First-principles data

* KGaH₂ (space group Cmcm): rSCAN (remark: doubtful) directionally averaged hole effective mass (harmonic mean) 0.297 m_e
* InGa3AlAs5 (space group Imm2): r²SCAN directionally averaged hole effective mass (harmonic mean) 0.138 m_e
* ordered Mg₀.₂₅Zn₀.₂₅Cd₀.₂₅Hg₀.₂₅Se (space group I4̄): rev-vdW-DF2 directionally averaged hole effective mass (harmonic mean) 0.147 m_e
* Lu₄S₂TeSeH₄ (space group C2/m): PBEsol directionally averaged hole effective mass (harmonic mean) 0.188 m_e, VRH shear modulus G 75.65 GPa, Hill-averaged Young's modulus 178.9 GPa, Poisson's ratio (Voigt–Reuss–Hill average) 0.182, aggregate compressional wave velocity V_P 4.648 km/s